Simulation summary

Ba3 O9 Ti2 Zr1 (#123), +4.5% shear strain between [110] and [001] by optB88-vdW → hole effective mass mh* harmonically averaged over directions 1.257 m_e
Ge1 N4 Si2 (#6), -1.5% biaxial strain in the (010) plane by GFN1-xTB (tight binding) → hole effective mass mh* harmonically averaged over directions 1.909 m_e, strain energy Es 6.060 meV/atom, direction-averaged in-plane stress σip (positive for tension) -5.594 GPa
ordered InSe0.5S0.5 (#164) by DFT-LDA → hole effective mass mh* harmonically averaged over directions 0.121 m_e, Voigt–Reuss–Hill shear modulus 16.25 GPa, isotropic Young's modulus in the Voigt–Reuss–Hill (VRH) scheme 41.70 GPa, elastic tensor component C11 76.37 GPa, elastic tensor component C12 25.83 GPa
GaBN2 (P-62m), at 2 GPa by GLLB-SC (remark: doubtful) → hole effective mass mh* harmonically averaged over directions 1.586 m_e
H2 O1 Sn2 (#12), +1.5% biaxial strain in the (010) plane by r2SCAN meta-GGA → hole effective mass mh* harmonically averaged over directions 0.311 m_e
O3 Pb1 Si1 (#221), +1.6% biaxial strain in the (111) plane, other dimensions held by GLLB-SC → hole effective mass mh* harmonically averaged over directions 0.642 m_e
As1 F1 Mo1 (#160), +0.75% uniaxial strain along [1-100] by PBE+D3(BJ) (remark: doubtful) → hole effective mass mh* harmonically averaged over directions 1.722 m_e
ilmenite CdSnO3 (#148), +1.6% uniaxial strain along [0001] by DFT-LDA → hole effective mass mh* harmonically averaged over directions 2.442 m_e
ordered ZnS0.875Se0.125 (#156) by DFT-LDA → hole effective mass mh* harmonically averaged over directions 0.407 m_e
Mg1 Pb1 Se2 (#156) by TASK → hole effective mass mh* harmonically averaged over directions 1.042 m_e
tetragonal Ru2Si3 by GGA-PBEsol → hole effective mass mh* harmonically averaged over directions 0.376 m_e; vs experiment: Ru2Si3 (orthorhombic, Pbcn): hole mass = 7.5 m_e (derived from temperature dependence of transport, Hall mobility and Seebeck)
ordered In1.5Ga0.5O3 (#146) by DFT-LDA (remark: doubtful) → hole effective mass mh* harmonically averaged over directions 3.189 m_e
cubic perovskite KPbBr3 (#221) by SCAN → hole effective mass mh* harmonically averaged over directions 0.156 m_e
Al1 B1 N2 (#38) by GLLB-SC → hole effective mass mh* harmonically averaged over directions 1.460 m_e
CaMgFeH6 (F-43m) by GGA-PBEsol (remark: doubtful) → hole effective mass mh* harmonically averaged over directions 7.905 m_e
O3 Sr1 Ti1 (#194), +2.4% biaxial strain in the (0001) plane by r2SCAN+D3(BJ) → hole effective mass mh* harmonically averaged over directions 1.528 m_e, strain energy Es 14.00 meV/atom, direction-averaged in-plane stress σip (positive for tension) 7.407 GPa
Hf3 O8 Sn1 (#115), at 4 GPa by GGA-PBE (remark: doubtful) → hole effective mass mh* harmonically averaged over directions 1.361 m_e
ordered PbS0.75Se0.25 (#13) by RPBE (remark: doubtful) → hole effective mass mh* harmonically averaged over directions 0.139 m_e
ordered W0.5Mo0.5S2 (#6), +2.25% biaxial strain in the (001) plane by rev-vdW-DF2 → hole effective mass mh* harmonically averaged over directions 0.635 m_e, strain energy Es 15.46 meV/atom, direction-averaged in-plane stress σip (positive for tension) 5.917 GPa
O8 Sc1 Ta2 Y1 (#5) by GGA-PBE → hole effective mass mh* harmonically averaged over directions 2.092 m_e, Voigt–Reuss–Hill shear modulus 61.29 GPa, isotropic Young's modulus in the Voigt–Reuss–Hill (VRH) scheme 162.4 GPa
α-ZrNBr, on the lattice of ZrNI by vdW-DF2 → hole effective mass mh* harmonically averaged over directions 0.971 m_e
Bi4S3Te3, sheet, +1% uniaxial strain in its plane, at right angles to a shortest lattice vector by GGA-PBE (remark: doubtful) → hole effective mass mh* harmonically averaged over directions 0.740 m_e
Cd1 Ge4 O10 Zn1 (#38), -1.6% biaxial strain in the (001) plane by r2SCAN meta-GGA (remark: doubtful) → hole effective mass mh* harmonically averaged over directions 1.282 m_e
montroydite (HgO), +1.5% shear strain between [001] and [100] by r2SCAN+D3(BJ) → hole effective mass mh* harmonically averaged over directions 1.258 m_e, strain energy Es 0.141 meV/atom, shear stress τ 0.179 GPa